BaCaTaN3 (C2/c) by r2SCAN => bulk modulus B 113 GPa
SrDy₂O₄ (Pnma) by r2SCAN => bulk modulus B 123 GPa
MoRuGe (F-43m) by r2SCAN => bulk modulus B 214 GPa
CoPt₈ (I4/mmm) by r2SCAN => bulk modulus B 260 GPa